DFT results

Zn2HfMg in Fm-3m was studied in DFT (PBEsol), where its elastic constant C44 equals 70.68 GPa, its Drude plasma energy (mean over directions) equals 4.279 eV, its resistivity times mean free path, ρλ (mean over directions) equals 18.74 10⁻¹⁶ Ω m², its Poisson's ratio (Hill average) equals 0.262, its longitudinal speed of sound in a polycrystal equals 4.457 km/s and its transverse speed of sound in a polycrystal equals 2.531 km/s.